We ran r2SCAN+rVV10 on I-43d Y2C3(110) on Ia-3 Mg3P2(110) (remark: this method failed a lab check: work of separation) and found that its work per unit area to separate the interface into two free surfaces is 1.64 J m⁻².

When a V2C contact on 4H-SiC(000-1) is calculated with r2SCAN with HSE06 band edges (remark: this method failed its lab check), the Schottky barrier Φ_n is 1.51 eV and the Schottky barrier Φ_p is 1.63 eV.

We ran r2SCAN+rVV10 on a two-layer NiPSe3 slab and found that its normal stiffness per unit area is 52.5 GPa/nm, its interlayer sliding stiffness is 11.6 GPa/nm and its z_min(upper-layer nuclei) − z_max(lower-layer nuclei) is 3.426 Å.

We ran r2SCAN+rVV10 on trigonal Si3N4(10-10) on a fcc Pd(110) substrate (remark: this method missed its lab check) and found that its film's static dielectric constant along the surface normal is 7.84.

We ran r2SCAN+rVV10 on rhombohedral Bi(0001) on a tetragonal TlSe(100) substrate (remark: this method failed a lab check: work of separation) and found that its work per unit area to separate the interface into two free surfaces is 0.34 J m⁻².

We ran r2SCAN+rVV10 on Sn(100) bonded to rock salt-structured BaO(001) and found that its metal–substrate distance is 2.82 Å.

When I4/mcm Cr5B3(112) on P63mc ZnS(10-10) [4H polytype] is calculated with r2SCAN+rVV10 with HSE06 band edges (remark: this method failed a lab check: a barrier's change between two metals on one substrate), the Schottky barrier Φ_n is 1.08 eV and the Schottky barrier Φ_p is 2.37 eV.

We ran HSE on magnesium sitting on gallium or indium sites where the In0.5Ga0.5P layer meets the underlying GaAs(001) (2D concentration of 1.56×10¹⁴ atoms per cm²) and found that its E(Ga site, bulk GaAs) − E(main interface site) is 0.17 eV, its energy for Ga-site substitution in the second GaAs atomic layer with respect to the main interfacial site is 0.12 eV, its energy change on moving the impurity from the main interface site to the Ga site in the first atomic layer of In0.5Ga0.5P is 0.00 eV and its E(Ga site, bulk In0.5Ga0.5P) − E(main interface site) is 0.16 eV.